Simulation summary

Calculations on Pd8HgGe2 (C2/m) with MACE-MPA-0 (machine-learned potential) yield a shear modulus (Hill average) of 37.03 GPa, a Young's modulus (Hill average) of 100.8 GPa, a Poisson's ratio (Hill average) of 0.361, a longitudinal speed of sound in a polycrystal of 3.886 km/s, a transverse speed of sound in a polycrystal of 1.813 km/s and an elastic Debye temperature of 241.0 K. With PBEsol, we obtain for orthorhombic STe2Zn3 (Imm2) a shear modulus (Hill average) of 26.99 GPa, a Young's modulus (Hill average) of 70.03 GPa, a Poisson's ratio (Hill average) of 0.297, a longitudinal speed of sound in a polycrystal of 4.161 km/s and a transverse speed of sound in a polycrystal of 2.235 km/s.